Simulation summary

| crystal | symmetry | case | method | density of states within about 0.4 eV of the Fermi level [states/eV per atom] |
|---|---|---|---|---|
| monoclinic Hf2IrSi2 | C2/m, No. 12 | substitutional zinc impurity at the silicon site, 1 in 12 | r²SCAN+SOC | 0.316 |